DFT results

Q: What does r²SCAN+U give for suzukiite (BaVSi2O7)?
A: The energy of a vacancy of O in a face is 6.02 eV.

Task: estimate the r2SCAN result for the (110) surface of Nb4WSi3 (I4/mcm).
Answer: surface energy 2.59 J/m2

Task: estimate the r²SCAN+rVV10 result for orthorhombic ordered CsSnI0.5Cl2.5 (Amm2).
Answer: density 3.69 g/cm³, energy above competing phases 30 meV/atom and cohesive energy 3.21 eV/atom

Q: What does r2SCAN give for orthorhombic MnMoN2 (Pbcm)?
A: The shear modulus is 126 GPa and the Young's modulus is 325 GPa.

Q: What does r2SCAN give for a monoclinic Y3Ni19B10(201) slab (C2/m) (nonmagnetic calculation)?
A: The surface energy is 2.36 J/m2.

Task: estimate the r2SCAN result for a tetragonal KPt4Ga4(100) slab (I422).
Answer: work function 3.19 eV

Task: estimate the r²SCAN+rVV10 result for orthorhombic Hg3TeS2 (Imm2).
Answer: bulk modulus 53 GPa

Task: estimate the r2SCAN result for Sc2PCl2 (P-3m1).
Answer: bulk modulus 27 GPa

Task: estimate the r2SCAN result for the (013) surface of MoMn2B4 (Immm).
Answer: surface energy 2.35 J/m2

Task: estimate the r2SCAN result for tetragonal InSn2I5 (I4/mcm).
Answer: electronic permittivity by r2SCAN 7.04

Task: estimate the r²SCAN+rVV10 result for monoclinic AgCdInS3 (Cm).
Answer: formation energy -0.61 eV/atom

Q: What does r²SCAN+rVV10 give for Mg2NF (I41/amd)?
A: The bulk modulus is 115 GPa.

Task: estimate the r2SCAN result for hexagonal NbIrSi (P-62m) (nonmagnetic calculation).
Answer: density 11.68 g/cm³, cohesive energy 6.90 eV/atom and states at Fermi level 0.752 per eV per atom

Q: What does r2SCAN give for a hexagonal KPt5(10-10) slab (P6/mmm)?
A: The work function is 3.24 eV.

Q: What does r²SCAN+rVV10 give for a tetragonal Zr2Sn(112) slab (I4/mcm)?
A: The surface energy is 1.72 J/m2.

Task: estimate the r2SCAN result for rhombohedral LaGaSe2 (R-3m).
Answer: electronic permittivity by r2SCAN 8.19